[r2SCAN+SOC] Ti3MoGa2(110) surface (space group P4/mmm, No. 123), slab thickness = 4.5 Å: calculated band gap = 0.0 eV
[PBEsol] MgTl2SiSe4(100) surface (space group I-42m, No. 121), slab thickness = 7.9 Å: calculated band gap = 0.9 eV